Calculated properties

YSc2Al [P4/mmm], neutral Al on the Y site, relative to the pure elements, supercell of 32 atoms
functional: BEEF-vdW
defect formation enthalpy ΔHf: -0.1 eV

Ti5Mo3 [Pmm2], neutral B in an interstitial position, 32-atom supercell, Mo-rich conditions
functional: DFT (r2SCAN)
defect formation enthalpy ΔHf: -0.2 eV

Rb4IrO4 [C2/m], neutral O self-interstitial, relative to the pure elements, supercell of 36 atoms
functional: SOGGA
remark: doubtful: it includes the strain energy of another functional's geometry
defect formation enthalpy ΔHf: -0.6 eV

Hf4InTe8 [R-3m], neutral missing Hf atom (site 2 of 2), relative to the pure elements, supercell of 26 atoms
functional: MS1
remark: doubtful: it includes the strain energy of another functional's geometry
defect formation enthalpy ΔHf: 3.9 eV

NbW2ReSe8 [Imm2], neutral missing W atom, relative to the pure elements, supercell of 24 atoms
functional: HSE06+D3(BJ)
remark: doubtful: it includes the strain energy of another functional's geometry
defect formation enthalpy ΔHf: 5.4 eV

ordered Ge0.6Si0.4 [I-4m2], neutral missing Ge atom (site 3 of 4), 30-atom supercell, Ge-rich conditions
functional: r2SCAN+rVV10
defect formation enthalpy ΔHf: 3.3 eV

Ba4CaSn3O12 [Im-3m], neutral Ca on the Sn site, relative to the pure elements, supercell of 40 atoms
functional: DFT (r2SCAN)
remark: doubtful: it includes the strain energy of another functional's geometry
defect formation enthalpy ΔHf: 2.8 eV

CaBi [P4/mmm], neutral C in an interstitial position, 32-atom supercell, Bi-rich conditions
functional: DFT (r2SCAN)
defect formation enthalpy ΔHf: 2.7 eV

Sc3RuRh2Ga3 [P-62m], neutral Sc vacancy, 27-atom cell, from the pure elements
functional: DFT (r2SCAN)
defect formation enthalpy ΔHf: 3.3 eV

platinum dibismuthide [P-3m1], neutral O in an interstitial position, 27-atom supercell, Bi-rich conditions
functional: DFT (PBEsol)
defect formation enthalpy ΔHf: -0.7 eV

ordered In0.875Ga0.125P0.75As0.25 [Pm], neutral In on the P site (site 4 of 6), relative to the pure elements, supercell of 32 atoms
functional: MACE-MPA-0 (machine-learned potential)
defect formation enthalpy ΔHf: 1.7 eV

Ti2PBi [P63/mmc], neutral H in an interstitial position, relative to the pure elements, supercell of 32 atoms
functional: hybrid DFT (HSE06)
remark: doubtful: it includes the strain energy of another functional's geometry
defect formation enthalpy ΔHf: 0.8 eV

Zr3PtN [Cmcm], neutral Zr vacancy (15-fold site), 30-atom cell, from the pure elements
functional: DFT (r2SCAN)
defect formation enthalpy ΔHf: 3.8 eV

MgScAu4Zn2 [R-3m], neutral Au on the Zn site, relative to the pure elements, supercell of 32 atoms
functional: optB88-vdW
remark: doubtful: it includes the strain energy of another functional's geometry
defect formation enthalpy ΔHf: 0.2 eV

PdNi7 [Fm-3m], neutral missing Ni atom (next to 12 Ni), 32-atom supercell, Ni-rich conditions
functional: DFT (r2SCAN)
defect formation enthalpy ΔHf: 1.7 eV

Hf3Cu2Zn9 [C2/m], neutral Zn on the Hf site (18-fold site), relative to the pure elements, supercell of 28 atoms
functional: DFT (r2SCAN)
defect formation enthalpy ΔHf: 1.3 eV

ordered AlP0.5As0.5 [C2], neutral missing P atom (site 1 of 3), relative to the pure elements, supercell of 36 atoms
functional: BLYP+D3
remark: doubtful: it includes the strain energy of another functional's geometry
defect formation enthalpy ΔHf: 4.4 eV

CaLa9Y2 [P4/mmm], neutral missing La atom (site 4 of 4), relative to the pure elements, supercell of 24 atoms
functional: hybrid DFT (HSE06)
remark: doubtful: it includes the strain energy of another functional's geometry
defect formation enthalpy ΔHf: 1.4 eV

Li2US3 [C2/m], neutral Li vacancy (site 2 of 3), 36-atom cell, from the pure elements
functional: DFT (PBEsol)
defect formation enthalpy ΔHf: 2.0 eV

ordered Ga0.6Al0.4As0.8Sb0.2 [Cm], neutral missing Ga atom (site 3 of 3), relative to the pure elements, supercell of 30 atoms
functional: r2SCAN+D4
remark: doubtful: it includes the strain energy of another functional's geometry
defect formation enthalpy ΔHf: 3.0 eV

La2PdSi3 [Fmmm], neutral missing La atom (next to 4 Pd and 8 Si), relative to the pure elements, supercell of 24 atoms
functional: TM
remark: doubtful: it includes the strain energy of another functional's geometry
defect formation enthalpy ΔHf: 4.8 eV

Sr4PdZn3 [Pmm2], neutral missing Zn atom (site 3 of 3), relative to the pure elements, supercell of 32 atoms
functional: PET-OMAD-S (machine-learned potential)
defect formation enthalpy ΔHf: 0.6 eV

Ba3MgTaNbO9 [P3m1], neutral missing Ba atom (site 3 of 3), relative to the pure elements, supercell of 30 atoms
functional: r2SCAN+D3(BJ)
remark: doubtful: it includes the strain energy of another functional's geometry
defect formation enthalpy ΔHf: 10.1 eV

ordered Ga0.75Al0.25Te0.25Se0.75 [P3m1], neutral missing Al atom (next to 1 Ga and 3 Te), relative to the pure elements, supercell of 64 atoms
functional: DFT (LDA)
remark: doubtful: it includes the strain energy of another functional's geometry
defect formation enthalpy ΔHf: 2.1 eV

In4N3As [P3m1], neutral missing N atom (site 1 of 3), relative to the pure elements, supercell of 32 atoms
functional: r2SCAN+D3(BJ)-ATM
defect formation enthalpy ΔHf: 1.6 eV

ScAgZn2 [F-43m], neutral missing Zn atom (next to 4 Sc and 4 Zn), relative to the pure elements, supercell of 32 atoms
functional: hybrid DFT (HSE06)
remark: doubtful: it includes the strain energy of another functional's geometry
defect formation enthalpy ΔHf: 0.8 eV

Sr2H3B5O11 [C2], neutral H vacancy (1-fold site), 42-atom cell, from the pure elements
functional: MACE-MPA-0 (machine-learned potential)
defect formation enthalpy ΔHf: 2.7 eV

Y6In2CO [Fm-3m], neutral missing In atom, relative to the pure elements, supercell of 30 atoms
functional: DFT (r2SCAN)
defect formation enthalpy ΔHf: 4.8 eV

BaFeRhAs2 [I-4m2], neutral Fe vacancy, 25-atom cell, from the pure elements
functional: r2SCAN+rVV10
remark: doubtful: a missing or small moment may come from starting with too little spin, or none
defect formation enthalpy ΔHf: 0.2 eV

manganese silicon telluride [P-31c], neutral missing Te atom, relative to the pure elements, supercell of 44 atoms
functional: DFT (PBEsol)
remark: not the ground state
defect formation enthalpy ΔHf: 1.4 eV

La3GeN [C2/m], neutral missing La atom (14-fold site), relative to the pure elements, supercell of 30 atoms
functional: hybrid DFT (HSE06)
remark: doubtful: it includes the strain energy of another functional's geometry
defect formation enthalpy ΔHf: 1.2 eV

Zr5TiN6 [C2/m], neutral Ti-on-Zr antisite (site 3 of 3), 36-atom cell, from the pure elements
functional: hybrid DFT (HSE06)
remark: doubtful: it includes the strain energy of another functional's geometry
defect formation enthalpy ΔHf: 0.5 eV